Calculated properties

When MgCd3SeSTe2 (Cm) is calculated with DFT (PBEsol), the formation energy is -0.63 eV/atom.
When La2Pd6Sn (P-3m1) is calculated with r2SCAN+D3(BJ)-ATM, the formation energy is -0.80 eV/atom.
We ran DFT (PBEsol) on RhYPO (No. 129) and found that its formation energy is -2.14 eV/atom.
When SrGaNbO5 (C2/c) is calculated with HSE06 hybrid DFT, the formation energy is -2.75 eV/atom.
We ran r2SCAN meta-GGA on PdPt4Fe (No. 123) (remark: doubtful: it includes the strain energy of another functional's geometry) and found that its formation energy is -0.15 eV/atom.
We ran SevenNet-0 (machine-learned potential) on NiSc5Mg4 (No. 123) (remark: doubtful: it relaxed to a cell whose proportions differ from the given one's by over 8%) and found that its formation energy is -0.15 eV/atom.
When Rb4OBr2 (No. 139) is calculated with SevenNet-0 (machine-learned potential), the formation energy is -1.49 eV/atom.
When CaS2C2O6F6 (No. 148) is calculated with r2SCAN+D3(BJ), the formation energy is -1.88 eV/atom.
When Cd2Zn4Ba5 (No. 38) is calculated with HSE06 hybrid DFT (remark: doubtful: it includes the strain energy of another functional's geometry), the formation energy is -0.18 eV/atom.
We ran r2SCAN+SOC on SnAg2BeS4 (No. 121) (remark: doubtful: it includes the strain energy of another functional's geometry) and found that its formation energy is -0.53 eV/atom.
When Cs2TeCl4Br2 (No. 139) is calculated with PET-OMat-S (machine-learned potential), the formation energy is -1.43 eV/atom.
We ran DFT (PBEsol) on Ti3Ir3Si2Ge (P-6) and found that its formation energy is -0.92 eV/atom.
When Cd2Zn3MgS4Se2 (No. 1) is calculated with DFT-LDA (remark: doubtful: it includes the strain energy of another functional's geometry), the formation energy is -0.84 eV/atom.
When Sn4CuCo2 (No. 166) is calculated with r2SCAN meta-GGA, the formation energy is 0.07 eV/atom.
When strontium zinc tantalate (Sr3ZnTa2O9) (No. 164) is calculated with MACE-MPA-0+D3(BJ) (machine-learned potential), the formation energy is -3.05 eV/atom.
We ran DFT (PBEsol) on NpLi2Na2O5 (No. 8) and found that its formation energy is -2.29 eV/atom.